Computed values

r2SCAN predicts that Hf<sub>2</sub>Sc<sub>6</sub>NaN<sub>9</sub> (space group R3m) has an energy of formation of -2.00 eV per atom.

optB88-vdW gives Th<sub>5</sub>InTe<sub>4</sub> (space group Pmma) an energy of formation of -0.91 eV per atom.

r2SCAN gives NiSc7S6 (space group R-3) an energy of formation of -1.88 eV per atom.

r2SCAN gives LuMg2Ni (space group Cmcm) an energy of formation of -0.24 eV per atom.

r2SCAN predicts that MgHf14N14Cl14 (space group R-3) has an energy of formation of -2.06 eV per atom.

r2SCAN predicts that Na2Co3Fe3Se6 (space group P3) has an energy of formation of -0.50 eV per atom.

r2SCAN+rVV10 gives Rb2PdPtS3 (space group Fmmm) an energy of formation of -0.91 eV per atom.

r2SCANh gives ordered Mg<sub>2.875</sub>Hg<sub>0.125</sub>N<sub>2</sub> (space group P1) an energy of formation of -0.83 eV per atom.

r2SCAN gives Ti2Au2C (space group P-3m1) an energy of formation of -0.64 eV per atom.

r2SCAN predicts that Be<sub>10</sub>Au<sub>5</sub>Rh<sub>7</sub> (space group R-3m) has an energy of formation of -0.45 eV per atom.

r2SCAN predicts that NdPtSb (space group F-43m) has an energy of formation of -1.30 eV per atom.

r2SCAN+rVV10 gives Cs2Zn5Te6 (space group P-4m2) an energy of formation of -0.65 eV per atom.

r2SCAN predicts that La<sub>4</sub>Si<sub>2</sub>O<sub>7</sub>Se<sub>3</sub> (space group I4<sub>1</sub>/amd) has an energy of formation of -3.16 eV per atom.

r2SCAN+rVV10 gives InZn<sub>2</sub>AsSe<sub>2</sub> (space group Imm2) an energy of formation of -0.63 eV per atom.

As measured, TaS2 (hexagonal) has a formation enthalpy of -354 kJ/mol (298 K). r2SCAN+rVV10 predicts that tantalum(IV) sulfide (TaS<sub>2</sub>) (space group P6<sub>3</sub>mc) has an energy of formation of -1.18 eV per atom.

r2SCAN gives RuLaGe (space group P2<sub>1</sub>/c) an energy of formation of -0.67 eV per atom.

r2SCAN gives AlBe<sub>2</sub>Zn<sub>2</sub>LiS<sub>6</sub> (space group Pna2<sub>1</sub>) an energy of formation of -1.20 eV per atom.

r2SCAN+rVV10 predicts that InBaAsTe (space group P2<sub>1</sub>/c) has an energy of formation of -1.02 eV per atom.

r2SCAN+rVV10 predicts that InSbO<sub>2</sub>F<sub>4</sub> (space group C2/m) has an energy of formation of -2.17 eV per atom.

r2SCAN gives FeDySi (space group P4/nmm) an energy of formation of -0.56 eV per atom.

r2SCAN+rVV10 predicts that AgTa3V2O13 (space group Cm) has an energy of formation of -2.67 eV per atom.

HSE06 gives LaTh3CN3 (space group Pm-3m) an energy of formation of -1.28 eV per atom.

r2SCAN gives Rh<sub>3</sub>YO<sub>6</sub> (space group P2<sub>1</sub>2<sub>1</sub>2<sub>1</sub>) an energy of formation of -1.67 eV per atom.

r2SCAN predicts that GaNa<sub>2</sub>F<sub>5</sub> (space group Cmcm) has an energy of formation of -2.98 eV per atom.

r2SCAN predicts that Ag3Zr2O6 (space group P63/mcm) has an energy of formation of -2.00 eV per atom.

r2SCAN+rVV10 predicts that SrMgTe2 (space group P-3m1) has an energy of formation of -1.47 eV per atom.

r2SCAN+D4 predicts that Mo<sub>3</sub>AlSi<sub>2</sub>ON<sub>8</sub>H<sub>3</sub> (space group P3m1) has an energy of formation of -1.09 eV per atom.

r2SCAN+rVV10 predicts that alacranite (As<sub>8</sub>S<sub>9</sub>) (space group P2/c) has an energy of formation of -0.16 eV per atom.

r2SCAN gives ordered Ge<sub>0.5</sub>Si<sub>0.5</sub>O<sub>2</sub> (space group Cmmm) an energy of formation of -2.33 eV per atom.

r2SCAN+rVV10 gives LiInSiTe4 (space group P2221) an energy of formation of -0.45 eV per atom.

r2SCAN predicts that Ta<sub>3</sub>ZnS<sub>6</sub> (space group P6<sub>3</sub>22) has an energy of formation of -1.18 eV per atom.

r2SCAN gives Pd<sub>21</sub>Rh<sub>3</sub>Y<sub>8</sub> (space group P-6m2) an energy of formation of -0.81 eV per atom.